Computed values

ZrHfO4 [Cmmm, no. 65], silicon-for-oxygen substitution, at the 4g position coordinated by 1 Hf and 2 Zr atoms, mean bond length 2.10 Å by HSE06 → nearest-neighbour Si–Hf distance, charge state -2 2.51 Å, magnitude of the Si displacement from its lattice site for defect charge -2 1.32 Å, nearest-neighbour Si–Hf distance, charge state -3 2.52 Å, magnitude of the Si displacement from its lattice site for defect charge -3 1.36 Å, nearest-neighbour Si–Hf distance, charge state -4 2.48 Å, magnitude of the Si displacement from its lattice site for defect charge -4 1.43 Å